{"formula": "LiCa4InAs4", "sg": "P21", "xc": "a learned potential, harmonic, on a structure that the potential relaxed and DFT didn't", "minimum optical mode frequency at Γ from a machine-learning force field (MLFF, imaginary modes negative) [cm⁻¹]": 70, "ω_max(Γ) (MLIP, no LO-TO splitting) [cm⁻¹]": 405, "lowest cell-doubling zone-boundary phonon frequency (MLIP, imaginary modes shown as negative) [cm⁻¹]": 37, "wavenumber of the largest imaginary mode from a machine-learned force field (written as negative, 0 if absent) [cm⁻¹]": 0, "maximum phonon frequency (machine-learning potential) [cm⁻¹]": 410, "⟨ω_ph⟩ (ML potential) [cm⁻¹]": 170}
{"formula": "KBa7Fe2Ti3Nb3O24", "sg": "R3m", "xc": "a learned potential, harmonic, on a structure that the potential relaxed and DFT didn't", "minimum optical mode frequency at Γ from a machine-learning force field (MLFF, imaginary modes negative) [cm⁻¹]": -54, "ω_max(Γ) (MLIP, no LO-TO splitting) [cm⁻¹]": 828, "lowest cell-doubling zone-boundary phonon frequency (MLIP, imaginary modes shown as negative) [cm⁻¹]": -56, "wavenumber of the largest imaginary mode from a machine-learned force field (written as negative, 0 if absent) [cm⁻¹]": -56, "maximum phonon frequency (machine-learning potential) [cm⁻¹]": 835}
{"formula": "Ca2(O2)F2", "sg": "P63/mmc", "xc": "a learned potential, harmonic, on a structure that the potential relaxed and DFT didn't", "minimum optical mode frequency at Γ from a machine-learning force field (MLFF, imaginary modes negative) [cm⁻¹]": 97, "ω_max(Γ) (MLIP, no LO-TO splitting) [cm⁻¹]": 924, "lowest cell-doubling zone-boundary phonon frequency (MLIP, imaginary modes shown as negative) [cm⁻¹]": 53, "wavenumber of the largest imaginary mode from a machine-learned force field (written as negative, 0 if absent) [cm⁻¹]": 0, "maximum phonon frequency (machine-learning potential) [cm⁻¹]": 924, "⟨ω_ph⟩ (ML potential) [cm⁻¹]": 283}
{"formula": "NaLiMg2AlP3O12", "sg": "Ibca", "case": "element: Li", "xc": "a learned potential, harmonic, on a structure that the potential relaxed and DFT didn't", "minimum optical mode frequency at Γ from a machine-learning force field (MLFF, imaginary modes negative) [cm⁻¹]": -76, "ω_max(Γ) (MLIP, no LO-TO splitting) [cm⁻¹]": 1200, "lowest cell-doubling zone-boundary phonon frequency (MLIP, imaginary modes shown as negative) [cm⁻¹]": -79, "wavenumber of the largest imaginary mode from a machine-learned force field (written as negative, 0 if absent) [cm⁻¹]": -79, "maximum phonon frequency (machine-learning potential) [cm⁻¹]": 1218}
{"formula": "Na2W2O7", "sg": "Ima2", "xc": "a learned potential, harmonic, on a structure that the potential relaxed and DFT didn't", "minimum optical mode frequency at Γ from a machine-learning force field (MLFF, imaginary modes negative) [cm⁻¹]": 62, "ω_max(Γ) (MLIP, no LO-TO splitting) [cm⁻¹]": 1008, "lowest cell-doubling zone-boundary phonon frequency (MLIP, imaginary modes shown as negative) [cm⁻¹]": 26, "wavenumber of the largest imaginary mode from a machine-learned force field (written as negative, 0 if absent) [cm⁻¹]": 0, "maximum phonon frequency (machine-learning potential) [cm⁻¹]": 1011, "⟨ω_ph⟩ (ML potential) [cm⁻¹]": 359}
{"formula": "Ta2OsC3", "sg": "P-62m", "xc": "a learned potential, harmonic, on a structure that the potential relaxed and DFT didn't", "minimum optical mode frequency at Γ from a machine-learning force field (MLFF, imaginary modes negative) [cm⁻¹]": 135, "ω_max(Γ) (MLIP, no LO-TO splitting) [cm⁻¹]": 768, "lowest cell-doubling zone-boundary phonon frequency (MLIP, imaginary modes shown as negative) [cm⁻¹]": 31, "wavenumber of the largest imaginary mode from a machine-learned force field (written as negative, 0 if absent) [cm⁻¹]": 0, "maximum phonon frequency (machine-learning potential) [cm⁻¹]": 778, "⟨ω_ph⟩ (ML potential) [cm⁻¹]": 408}
{"formula": "ordered K0.5NaLi0.5BeF4", "sg": "P-3", "case": "element: Na", "xc": "a learned potential, harmonic, on a structure that the potential relaxed and DFT didn't", "minimum optical mode frequency at Γ from a machine-learning force field (MLFF, imaginary modes negative) [cm⁻¹]": 88, "ω_max(Γ) (MLIP, no LO-TO splitting) [cm⁻¹]": 962, "lowest cell-doubling zone-boundary phonon frequency (MLIP, imaginary modes shown as negative) [cm⁻¹]": 39, "wavenumber of the largest imaginary mode from a machine-learned force field (written as negative, 0 if absent) [cm⁻¹]": 0, "maximum phonon frequency (machine-learning potential) [cm⁻¹]": 1007, "⟨ω_ph⟩ (ML potential) [cm⁻¹]": 335}
{"formula": "YAuGa6", "sg": "P4/mmm", "case": "element: Y", "xc": "a learned potential, harmonic, on a structure that the potential relaxed and DFT didn't", "minimum optical mode frequency at Γ from a machine-learning force field (MLFF, imaginary modes negative) [cm⁻¹]": 14, "ω_max(Γ) (MLIP, no LO-TO splitting) [cm⁻¹]": 270, "lowest cell-doubling zone-boundary phonon frequency (MLIP, imaginary modes shown as negative) [cm⁻¹]": -7, "maximum phonon frequency (machine-learning potential) [cm⁻¹]": 276}
{"formula": "Al2VO5", "sg": "Pnnm", "xc": "a learned potential, harmonic, on a structure that the potential relaxed and DFT didn't", "minimum optical mode frequency at Γ from a machine-learning force field (MLFF, imaginary modes negative) [cm⁻¹]": -446, "ω_max(Γ) (MLIP, no LO-TO splitting) [cm⁻¹]": 1029, "lowest cell-doubling zone-boundary phonon frequency (MLIP, imaginary modes shown as negative) [cm⁻¹]": -445, "wavenumber of the largest imaginary mode from a machine-learned force field (written as negative, 0 if absent) [cm⁻¹]": -447, "maximum phonon frequency (machine-learning potential) [cm⁻¹]": 1029}
{"formula": "ordered Ba0.25Sr0.75MnO3", "sg": "R-3m", "xc": "a learned potential, harmonic, on a structure that the potential relaxed and DFT didn't", "minimum optical mode frequency at Γ from a machine-learning force field (MLFF, imaginary modes negative) [cm⁻¹]": -199, "ω_max(Γ) (MLIP, no LO-TO splitting) [cm⁻¹]": 777, "lowest cell-doubling zone-boundary phonon frequency (MLIP, imaginary modes shown as negative) [cm⁻¹]": -103, "wavenumber of the largest imaginary mode from a machine-learned force field (written as negative, 0 if absent) [cm⁻¹]": -199, "maximum phonon frequency (machine-learning potential) [cm⁻¹]": 788}
{"formula": "TiBe", "sg": "Pm-3m", "xc": "a learned potential, harmonic, on a structure that the potential relaxed and DFT didn't", "minimum optical mode frequency at Γ from a machine-learning force field (MLFF, imaginary modes negative) [cm⁻¹]": 477, "ω_max(Γ) (MLIP, no LO-TO splitting) [cm⁻¹]": 477, "lowest cell-doubling zone-boundary phonon frequency (MLIP, imaginary modes shown as negative) [cm⁻¹]": 127, "wavenumber of the largest imaginary mode from a machine-learned force field (written as negative, 0 if absent) [cm⁻¹]": 0, "maximum phonon frequency (machine-learning potential) [cm⁻¹]": 530, "⟨ω_ph⟩ (ML potential) [cm⁻¹]": 340}
{"formula": "Be6Al", "sg": "R-3", "xc": "a learned potential, harmonic, on a structure that the potential relaxed and DFT didn't", "minimum optical mode frequency at Γ from a machine-learning force field (MLFF, imaginary modes negative) [cm⁻¹]": 208, "ω_max(Γ) (MLIP, no LO-TO splitting) [cm⁻¹]": 616, "lowest cell-doubling zone-boundary phonon frequency (MLIP, imaginary modes shown as negative) [cm⁻¹]": -55, "wavenumber of the largest imaginary mode from a machine-learned force field (written as negative, 0 if absent) [cm⁻¹]": -95, "maximum phonon frequency (machine-learning potential) [cm⁻¹]": 641}